Calculated properties

transition-state theory on RPBE//r2SCAN+rVV10 gives the etch step (*Si)SiF3 + HCl(g) → *SiH + SiClF3(g) (HCl breaking the last Si-Si back bond; once the site has reacted with 2 HF) on mono-H-terminated Si(100)-(2×1) (one H bonded to each dimer atom) (A = 1.18 nm² per surface cell) (remark: r2SCAN+rVV10 missed its lab check on barriers; a lower path may exist; other bonds change too) a log10(rate/s⁻¹) per free site, from the gas at 1 Torr and 25 °C of -32.7, a log10(rate/s⁻¹) per free site, from the gas at 1 Torr and 250 °C of -17.6 and a log10(rate/s⁻¹) per free site, from the gas at 1 Torr and 600 °C of -9.4.

transition-state theory on rev-vdW-DF2//r2SCAN+rVV10 gives the etch step (*O)SiF3 + CH3F(g) → *OCH3 + SiF4(g) (CH3F breaking the last Si-O back bond; once the site has reacted with 2 HF) on OH-terminated amorphous SiO₂ (4.1 OH nm⁻²) (reaction site: Si, initial bonds to F: 1.56, 1.57 and 1.57 Å, to O: 1.60 Å, bond broken: 1.60 Å, cell area: 1.45 nm²) (remark: r2SCAN+rVV10 missed its lab check on barriers; one patch of a glass that a learned potential made; one site of one small amorphous model; the surface is metastable, as it has a lower form) a log10(r/s⁻¹) for barrier crossing per vacant site from the gas at 1 Torr and 25 °C of -28.1, a log10(r/s⁻¹) for barrier crossing per vacant site from the gas at 1 Torr and 250 °C of -15.4, a log10(r/s⁻¹) for barrier crossing per vacant site from the gas at 1 Torr and 600 °C of -8.3, a log10 of the forward rate constant (s⁻¹) at 25 °C, starting from the adsorbed reactant of -23.1, a log10 of the forward rate constant (s⁻¹) at 250 °C, starting from the adsorbed reactant of -8.4 and a log10 of the forward rate constant (s⁻¹) at 600 °C, starting from the adsorbed reactant of -0.5.

transition-state theory on HSE06-D3(BJ)//r2SCAN+rVV10 predicts that the reaction Si2H6(g) → Si2H5* + H* (dissociative adsorption; Si2H5 goes to the Ga atom and H to the Si atom) at the two atoms of one dimer (bare Si and bare Ga) on clean Si(001)-2×1 (2.36 nm² cell) (remark: r2SCAN+rVV10 missed its lab check on barriers; its electronic state is in doubt; one fragment hasn't reached its own site) has a log10(rate/s⁻¹) per free site from the gas at 1 Torr, 400 °C of 3.3, a log10(rate/s⁻¹) per free site from the gas at 1 Torr, 600 °C of 3.1, a log10(rate/s⁻¹) per free site from the gas at 1 Torr, 800 °C of 3.0, a log10(rate/s⁻¹) per free site from the gas at 1 Torr, 1000 °C of 3.0, a base-10 logarithm of the rate constant (s⁻¹) at 400 °C, with the adsorbed state as the initial state of 8.4 and a base-10 logarithm of the rate constant (s⁻¹) at 600 °C, with the adsorbed state as the initial state of 9.2.

transition-state theory on RPBE//r2SCAN+rVV10 gives the reaction N-GaMe2* + NH3 → N-GaMe(NH2)* + CH4 (co-reactant's ligand exchange; following N-H* + GaMe3 → N-GaMe2* + CH4; the grafted Ga is bonded to one N and one NH2 of the surface) on β-Si₃N₄(0001) terminated with 6.0 NH₂ and 6.0 NH groups per nm² (lateral cell area of 1.50 nm²) (remark: r2SCAN+rVV10 missed its lab check on barriers) a log10(rate/s⁻¹) per free site from the gas at 1 Torr, 100 °C of -14.0, a log10(rate/s⁻¹) per free site from the gas at 1 Torr, 200 °C of -10.1, a log10(rate/s⁻¹) per free site from the gas at 1 Torr, 300 °C of -7.6 and a log10(rate/s⁻¹) per free site from the gas at 1 Torr, 400 °C of -5.8.

transition-state theory on RPBE//r2SCAN+rVV10 predicts that the ligand transfer O* + SO2Cl2 → O-SO2Cl* + Cl*, which hands Cl to a top Sn atom (originally bonded to 5 O) on bare rutile SnO2(110) (1.29 nm² cell) (remark: not checked against measurements; a higher saddle may lie on the way; sensitive to the slab's thickness; the barrier may be largely the molecule's release from another site) has a log10(rate/s⁻¹) per free site, from the gas at 1 Torr and 150 °C of -12.7, a log10(rate/s⁻¹) per free site, from the gas at 1 Torr and 250 °C of -10.2 and a log10(rate/s⁻¹) per free site, from the gas at 1 Torr and 350 °C of -8.4.

transition-state theory on ωB97M-V//r2SCAN+rVV10 predicts that the ligand transfer F* + HI → I* + HF, which hands I to a top Zr atom (originally bonded to 6 F) on (100) crystal plane of beta-phase ZrF₄, as a surface (A = 1.54 nm² per surface cell) (remark: r2SCAN+rVV10 missed its lab check on barriers; a lower path may exist; the products lie above the transition state) has a log10(rate/s⁻¹) per free site, from the gas at 1 Torr and 150 °C of -1.3, a log10(rate/s⁻¹) per free site, from the gas at 1 Torr and 250 °C of -0.7, a log10(rate/s⁻¹) per free site, from the gas at 1 Torr and 350 °C of -0.2, a base-10 logarithm of the forward rate constant in s⁻¹ at 150 °C, with the adsorbed state as the initial state of 2.6, a base-10 logarithm of the forward rate constant in s⁻¹ at 250 °C, with the adsorbed state as the initial state of 4.5 and a base-10 logarithm of the forward rate constant in s⁻¹ at 350 °C, with the adsorbed state as the initial state of 5.7.

transition-state theory on rev-vdW-DF2//r2SCAN+rVV10 predicts that the etch step (*Ge)2(*SiF)GeF + HF(g) → (*Ge)2GeF2 + *SiHF (HF breaking the Ge-Si dimer bond) on Si₀.₅Ge₀.₅(100)-(2×1) surface, each dimer atom capped by one F (A = 1.22 nm² per surface cell) (remark: r2SCAN+rVV10 missed its lab check on barriers; one random arrangement of the alloy) has a log10(rate/s⁻¹) per free site, from the gas at 1 Torr and 25 °C of -14.3, a log10(rate/s⁻¹) per free site, from the gas at 1 Torr and 250 °C of -6.8, a log10(rate/s⁻¹) per free site, from the gas at 1 Torr and 600 °C of -2.7, a base-10 logarithm of the forward rate constant in s⁻¹ at 25 °C, with the adsorbed state as the initial state of -9.4, a base-10 logarithm of the forward rate constant in s⁻¹ at 250 °C, with the adsorbed state as the initial state of 0.2 and a base-10 logarithm of the forward rate constant in s⁻¹ at 600 °C, with the adsorbed state as the initial state of 5.4.

transition-state theory on rev-vdW-DF2//r2SCAN+rVV10 gives the ligand transfer O* + SF4 → O-SF3* + F*, which hands F to a top Mo atom (originally bonded to 6 O) on bare α-MoO3(010) (1.29 nm² cell) (remark: not checked against measurements; a lower path may exist; the slab may be too thin) a log10(rate/s⁻¹) per free site, from the gas at 1 Torr and 150 °C of -5.6, a log10(rate/s⁻¹) per free site, from the gas at 1 Torr and 250 °C of -4.4, a log10(rate/s⁻¹) per free site, from the gas at 1 Torr and 350 °C of -3.6, a base-10 logarithm of the forward rate constant in s⁻¹ at 150 °C, with the adsorbed state as the initial state of 3.4, a base-10 logarithm of the forward rate constant in s⁻¹ at 250 °C, with the adsorbed state as the initial state of 5.0 and a base-10 logarithm of the forward rate constant in s⁻¹ at 350 °C, with the adsorbed state as the initial state of 6.0.

transition-state theory on RPBE//r2SCAN+rVV10 predicts that the reaction In(CH3)3(g) + NH2* → NH(In(CH3)2)* + CH4(g) (exchange with a surface group; the two bonds swap partners) at a surface Al atom on otherwise clean AlN(101̄0) surface (H adsorbed on a neighbouring N atom, 1.23 nm² slab cell) (remark: not checked against measurements; the reference surface relaxed to a lower form; the surface rearranged as it relaxed) has a log10(rate/s⁻¹) per free site from the gas at 1 Torr, 1100 °C of -3.4, a log10(rate/s⁻¹) per free site from the gas at 1 Torr, 1350 °C of -2.8, a log10(rate/s⁻¹) per free site from the gas at 1 Torr, 1600 °C of -2.4, a base-10 logarithm of the rate constant (s⁻¹) at 1100 °C, with the adsorbed state as the initial state of 7.5, a base-10 logarithm of the rate constant (s⁻¹) at 1350 °C, with the adsorbed state as the initial state of 8.4 and a base-10 logarithm of the rate constant (s⁻¹) at 1600 °C, with the adsorbed state as the initial state of 9.0.

transition-state theory on rev-vdW-DF2//r2SCAN+rVV10 predicts that the reaction H2(g) + C2H5* → H* + C2H6(g) (exchange with a surface group; the molecule's H atom bonds to the surface group's C atom, and the rest of the molecule stays on the surface) at a surface Ga atom on otherwise clean GaN(112̄0) surface (H adsorbed on a neighbouring N atom, 1.14 nm² slab cell) (remark: not checked against measurements) has a log10(rate/s⁻¹) per free site from the gas at 1 Torr, 700 °C of -4.0, a log10(rate/s⁻¹) per free site from the gas at 1 Torr, 900 °C of -2.6 and a log10(rate/s⁻¹) per free site from the gas at 1 Torr, 1100 °C of -1.7.

transition-state theory on ωB97M-V//r2SCAN+rVV10 predicts that the reaction NH3(g) → NH2* + H* (dissociative adsorption; NH2 goes to the Si atom and H to the C atom) at two bonded surface atoms (bare Si and bare C) on 4H-SiC(112̄0) with H on all other sites (lateral cell area of 1.07 nm²) (remark: r2SCAN+rVV10 missed its lab check on barriers) has a log10(rate/s⁻¹) per free site from the gas at 1 Torr, 1600 °C of 4.8, a base-10 logarithm of the rate constant (s⁻¹) at 1100 °C, with the adsorbed state as the initial state of 10.9, a base-10 logarithm of the rate constant (s⁻¹) at 1350 °C, with the adsorbed state as the initial state of 11.2 and a base-10 logarithm of the rate constant (s⁻¹) at 1600 °C, with the adsorbed state as the initial state of 11.4.

transition-state theory on RPBE//r2SCAN+rVV10 predicts that the etch step CF4(g) → CF3 (on 1 Ru) + F (on 3 Ru) (CF4 breaking its C-F bond) on uncovered Ru(0001) surface (A = 1.01 nm² per surface cell) (remark: not checked against measurements) has a log10(rate/s⁻¹) per free site, from the gas at 1 Torr and 25 °C of -27.7, a log10(rate/s⁻¹) per free site, from the gas at 1 Torr and 250 °C of -14.0 and a log10(rate/s⁻¹) per free site, from the gas at 1 Torr and 600 °C of -6.4.

transition-state theory on r2SCAN+rVV10 predicts that the etch step *Ti + *OH + HCl(g) → *Ti-Cl + H2O(g) (HCl turning OH into H2O; once the site has reacted with 1 HCl) on bare anatase TiO2(101) (1.16 nm² cell) (remark: not checked against measurements; the barrier may be largely the molecule's release from another site; the products lie above the transition state) has a log10(rate/s⁻¹) per free site, from the gas at 1 Torr and 250 °C of 4.4, a log10(rate/s⁻¹) per free site, from the gas at 1 Torr and 600 °C of 3.8, a base-10 logarithm of the forward rate constant in s⁻¹ at 25 °C, with the adsorbed state as the initial state of 4.0, a base-10 logarithm of the forward rate constant in s⁻¹ at 250 °C, with the adsorbed state as the initial state of 7.9 and a base-10 logarithm of the forward rate constant in s⁻¹ at 600 °C, with the adsorbed state as the initial state of 9.9.

transition-state theory on ωB97M-V//r2SCAN+rVV10 predicts that the ligand transfer F* + CCl4 → Cl* + CFCl3, which hands Cl to a top Al atom (originally bonded to 6 F) on α-AlF₃(011̄2) at its sixfold-coordinated site (A = 1.92 nm² per surface cell) (remark: r2SCAN+rVV10 missed its lab check on barriers; a higher saddle may lie on the way; the barrier may be largely the molecule's release from another site; the saddle may be that of another motion) has a log10(rate/s⁻¹) per free site, from the gas at 1 Torr and 150 °C of -1.3, a log10(rate/s⁻¹) per free site, from the gas at 1 Torr and 250 °C of -0.7, a log10(rate/s⁻¹) per free site, from the gas at 1 Torr and 350 °C of -0.3, a base-10 logarithm of the forward rate constant in s⁻¹ at 150 °C, with the adsorbed state as the initial state of 3.5, a base-10 logarithm of the forward rate constant in s⁻¹ at 250 °C, with the adsorbed state as the initial state of 5.2 and a base-10 logarithm of the forward rate constant in s⁻¹ at 350 °C, with the adsorbed state as the initial state of 6.5.

transition-state theory on RPBE//r2SCAN+rVV10 predicts that the reaction H2(g) + Cl* → H* + HCl(g) (exchange with a surface group; the two bonds swap partners) at a surface Ge atom on (2×1) phase of Cl-covered Ge(001) (lateral cell area of 2.56 nm²) (remark: not checked against measurements) has a log10(rate/s⁻¹) per free site from the gas at 1 Torr, 300 °C of -14.2, a log10(rate/s⁻¹) per free site from the gas at 1 Torr, 400 °C of -11.5 and a log10(rate/s⁻¹) per free site from the gas at 1 Torr, 500 °C of -9.4.

transition-state theory on r2SCAN+rVV10 gives the reaction AsH3(g) → AsH2* + H* (dissociative adsorption; AsH2 goes to the Ga atom and H to the Ge atom) at the two atoms of one dimer (bare Ge and bare Ga) on clean Ge(001)-2×1 (2.56 nm² cell) (remark: this method missed its lab check on barriers; a higher saddle may lie on the way) a log10(rate/s⁻¹) per free site from the gas at 1 Torr, 300 °C of 2.5, a log10(rate/s⁻¹) per free site from the gas at 1 Torr, 400 °C of 2.6 and a log10(rate/s⁻¹) per free site from the gas at 1 Torr, 500 °C of 2.6.

transition-state theory on ωB97M-V//r2SCAN+rVV10 gives the ligand transfer F* + SiCl4 → Cl* + SiFCl3, which hands Cl to a top Al atom (originally bonded to 3 O and 3 F) on α-Al₂O₃(0001) slab with a fluorinated surface holding 15.3 F per nm² (A = 1.37 nm² per surface cell) (remark: r2SCAN+rVV10 missed its lab check on barriers; a higher saddle may lie on the way; a surface atom is also pulled from its site) a log10(rate/s⁻¹) per free site, from the gas at 1 Torr and 150 °C of -32.4, a log10(rate/s⁻¹) per free site, from the gas at 1 Torr and 250 °C of -25.9, a log10(rate/s⁻¹) per free site, from the gas at 1 Torr and 350 °C of -21.4, a base-10 logarithm of the forward rate constant in s⁻¹ at 150 °C, with the adsorbed state as the initial state of -25.1, a base-10 logarithm of the forward rate constant in s⁻¹ at 250 °C, with the adsorbed state as the initial state of -17.9 and a base-10 logarithm of the forward rate constant in s⁻¹ at 350 °C, with the adsorbed state as the initial state of -13.0.

transition-state theory on r2SCAN+rVV10 gives the etch step CHF3(g) → CF2 (near the surface, with no covalent bond to it) + F (on 1 Hf) + H (on 1 O) (CHF3 breaking its C-F bond) on clean amorphous HfO₂ surface (A = 1.19 nm² per surface cell) (remark: not checked against measurements; one patch of a glass that a learned potential made) a log10(rate/s⁻¹) per free site, from the gas at 1 Torr and 600 °C of 4.5, a base-10 logarithm of the forward rate constant in s⁻¹ at 25 °C, with the adsorbed state as the initial state of 5.9, a base-10 logarithm of the forward rate constant in s⁻¹ at 250 °C, with the adsorbed state as the initial state of 8.8 and a base-10 logarithm of the forward rate constant in s⁻¹ at 600 °C, with the adsorbed state as the initial state of 10.5.